Simulation summary

TiSnS2Se2 (P-3m1), neutral Ti vacancy, 54-atom host supercell, chemical potentials taken from the elemental phases by PET-OMat-S+D3(BJ) (machine-learned potential) → ΔEf 6.52 eV
Sr2AuZn3 (Fmmm), neutral Sr vacancy (next to 4 Au and 8 Zn), 36-atom supercell by PBEsol → near-Fermi-level density of states (DOS, window half-width ≈ 0.4 eV) 0.616 states/eV per atom
Sr2Ag3In4Sn (P-4m2), neutral Ag vacancy (5-fold site), 30-atom host supercell, chemical potentials taken from the elemental phases by PET-MAD-S 1.6 (machine-learned potential) → ΔEf 0.62 eV
Mg2CdZnO4 (P3m1), (11-20) surface, 6.7 Å film by HSEsol → calculated Eg (direct) 2.982 eV
K2TeSe3 (P21/c), (001) surface, 18.8 Å film by PBEsol → surface energy per unit area 0.12 J/m2
Mg3Ag12Al (P4/mmm), neutral Ag vacancy (site 4 of 5), 32-atom supercell by r2SCAN+SOC → near-Fermi-level density of states (DOS, window half-width ≈ 0.4 eV) 0.289 states/eV per atom
In3As2Sb(110) slab (Cmc2_1), film 13.0 angstroms in thickness by r2SCAN+D3(BJ) → ionization energy 5.03 eV
Sr2In3Bi2(110) slab (C2/m), film 9.5 angstroms in thickness by LDA → electron work function 3.14 eV
Rh2Cu2Zn3 (R-3m), (0001) surface, 12.0 Å film by r2SCAN+SOC → electron work function 4.64 eV
Co2PtNi3Al6, slab cut parallel to the (100) plane, ~12 Å thick ({102} of the parent tetragonal lattice), outermost Co replaced by Ru by HSE06 → magnetic moment per atom 0.15 μ_B/atom
Pb7S5Se2(110) slab (P-1), film 8.2 angstroms in thickness by WC (remark: doubtful: it includes the strain energy of another functional's geometry) → surface energy per unit area 0.53 J/m2
BaAg5Zn2 (Immm) by HSE06 (remark: doubtful: it includes the strain energy of another functional's geometry) → ΔEf -0.07 eV per atom